At the rev-vdW-DF2 level, monoclinic Sc4Sb2Se9 (Cm, monoclinic) shows a theoretical energy band gap of 0.8 eV.

According to BEEF-vdW, tetragonal In5PBi4 (I-4, tetragonal) (at 3 GPa) has a theoretical energy band gap of 0.0 eV.

According to DFT-r2SCAN, tetragonal W2V (I4/mmm, tetragonal) (on the lattice of VMn2) has a theoretical energy band gap of 0.0 eV.

According to DFT-r2SCAN, triclinic Ga2InSc2N5 (P-1, triclinic) has a theoretical energy band gap of 2.3 eV.

According to DFT-r2SCAN, Fe4Ni3Pt2 (Imm2) has a theoretical energy band gap of 0.0 eV.

At the DFT (LDA) level, Cs2HfBr5I (I4mm) (+2% biaxial strain in the (110) plane, other dimensions held) shows a theoretical energy band gap of 2.7 eV.

At the PBEsol+DMFT level, orthorhombic Zn3Co5 (Cmmm, orthorhombic) shows a theoretical energy band gap of 0.0 eV.

At the TM level, Zr3S5Te (P3m1) shows a theoretical energy band gap of 0.0 eV.